Computed values

double perovskite strontium copper tellurate | r²SCAN+U | formation energy from the elements: -2.1 eV/atom
ikunolite (Bi4S3) | r²SCAN+D4 | formation energy from the elements: -0.3 eV/atom
SrPd3O4 (space group Pm-3n) | r²SCAN+rVV10 | formation energy from the elements: -1.4 eV/atom
Ba2FeO3Br (space group P4/nmm) | r²SCAN+U+rVV10 | magnetic moment per atom: 0.0 μB/atom
Li2Sc(HPO4)(PO4) (space group P21) | r²SCAN | theoretical density: 2.80 g cm⁻³ | decomposition energy (negative if stable): -2 meV/atom | E_coh: 5.44 eV/atom
mercuric molybdate (space group I41/a) | r²SCAN | magnetic moment per atom: 0.0 μB/atom
Ti2Si2O7 (space group C2/m) | r²SCAN | bulk modulus B_0: 175 GPa
tellurobismuthite (dibismuth tritelluride), NM calculation | r²SCAN+rVV10 | computed electronic band gap: 0.7 eV; vs experiment: Bi2Te3 (trigonal, R-3m): band gap 0.13 eV
MnCo2Ga3 (space group P4/mmm) | r²SCAN | magnetic moment increase Δμ/μ under 1% tensile volumetric strain: 2.84 %
Ag2MgSiTe4 (space group I-42m) | HSE06 | computed minimum direct band gap: 1.43 eV | computed E_gap with SO coupling: 1.20 eV
Ti3MoGa2 (space group Cmmm) | r²SCAN | formation energy from the elements: -0.5 eV/atom
Ti3AlN (space group Pm-3m) | r²SCAN | shear modulus: 30 GPa | Young modulus: 85 GPa